Calculated properties

regular Si-Si bond with an added N atom near the SiO2/Si0.75Ge0.25(001) interface, Si0.75Ge0.25 strained to Si, d_int = 1.6 Å (in Si0.75Ge0.25, from interface #1) by HISS (remark: one site in one model; the defect moves or rebonds away from this site; not checked against measurements) -> passivation energy ΔE_pass w.r.t. molecular N2 at EF − E_VBM = Eg/2 in Si0.75Ge0.25 (< 0 if exothermic) -1.82 eV, defect passivation reaction energy from NH3 evolving 3/2 H2, exothermic negative, EF at midgap of Si0.75Ge0.25 -0.59 eV
V_O with added N near the a-Al2O3/a-InGa3Zn2O8 interface, distance from interface 2 into the amorphous InGa3Zn2O8: 0.8 Å by HISS (remark: one site in one model; a lower structure may be missing; the passivant doesn't stay bonded at the defect; includes a wider rearrangement of the stack; an unsure charge correction; not checked against measurements) -> reaction energy for defect passivation using N2 molecules as source or sink of atoms, Fermi level at the middle of the amorphous InGa3Zn2O8 band gap (exothermic negative) 1.29 eV, energy change on passivation from NH3, evolving 3/2 H2, with the Fermi level at midgap of amorphous InGa3Zn2O8 (exothermic < 0) 2.51 eV